DFT results

(1 1 0) InGaBi2 surface in I-42d, tetragonal, 9.2 Å film | DFT-HSE06 (remark: doubtful: it includes the strain energy of another functional's geometry) | γ_surf 0.3 J/m2
BaNb2O6 in Pbam, (100) surface, 6.1 Å film | DFT-r2SCAN | γ_surf 0.8 J/m2
(0 0 1) Pt2Cu surface in Cmcm, orthorhombic, 9.7 Å film | rev-vdW-DF2 | γ_surf 2.3 J/m2
CaLaPTe in R3m, (11-20) surface, 6.5 Å film | DFT-PBEsol | γ_surf 1.0 J/m2
(10-11) Ru2Pt3 surface in R-3m, rhombohedral, 9.4 Å film | DFT-r2SCAN | γ_surf 2.4 J/m2
Ga4BNP4 in Cm, (010) surface, 7.2 Å film | DFT-HSE06 | γ_surf 0.7 J/m2
(11-20) La3ZnN surface in R-3c, rhombohedral, 14.1 Å film | DFT-r2SCAN | γ_surf 1.0 J/m2
FeCu8 in I4/mmm, (110) surface, 10.7 Å film | DFT-HSE06 (remark: not the ground state; doubtful: it includes the strain energy of another functional's geometry) | γ_surf 1.3 J/m2